Computed values

1. Ru(111) surface (space group Fm-3m, #225), thickness t = 8.7 Å: DFT-PBE average DOS within approximately ±0.2 eV of the Fermi level 1.632 states/eV per atom